At the r2SCAN ΔSCF level, an In atom (neighbours O at 2.10, 2.12, 2.16, 2.19, 2.22 and 2.39 Å; nearest metal In at 3.21 Å) in a-InGaZnO$_4$ (pristine, quenched model 2) (remark: not checked against measurements; a learned potential made the glass) shows an In 3d core-level shift (CLS) from the mean In binding energy in the pristine film of -0.11 eV.

At the LAK ΔSCF on r2SCAN geometries level, an In atom (neighbours O at 2.13, 2.17, 2.17, 2.17, 2.22 and 2.27 Å; nearest metal Zn at 2.91 Å) in amorphous In-Ga-Zn oxide (In:Ga:Zn = 3:1:2) (defect-free, quenched sample 2) (remark: not checked against measurements; a learned potential made the glass) shows an In 3d core-level shift (CLS) from the mean In binding energy in the pristine film of -0.24 eV.